DFT results

Compound & Symmetry & System & Method & Remark & Result \\
\hline
Al$_3$Ti (titanium trialuminide) & I4/mmm, #139 & unsupported Ø 1.06 nm nanowire with [001] axial orientation, made, D022 structure, 48 atoms per repeat, as Al36Ti12 & RPBE on rescaled r2SCAN geometries & not checked against measurements; partly reconstructed from the ideal cut & excess energy over the bulk crystal (0 K) 0.634 eV/atom; excess energy per nominal surface area (0 K) 1.67 J/m² \\
gallium zinc oxide (amorphous, 1 Ga per 1 Zn) & - & O atom (bonded to 2 Ga and 1 Zn; 3.05 Å from the defect) at an O vacancy (charge +2; the missing O was bonded to 1 Ga and 2 Zn; nearest metals Ga at 2.3 Å, Zn at 2.4 Å, Zn at 2.9 Å, Ga at 2.9 Å and Ga at 3.1 Å) & LAK on r2SCAN geometries & such values missed their lab check; a learned potential made the glass & quadrupole coupling C_Q of ¹⁷O 3.86 MHz \\